crystal; space group; system; theory; result; experimental value
Ag6BiSb; Pmm2; -; DFT-HSE06; computed bandgap 0.00 eV; -
TlBiS2; R-3m; at 0.5 GPa; r²SCANh; computed direct band gap 1.046 eV; TlBiS2 (R-3m) at ambient pressure: band gap = 0.4 eV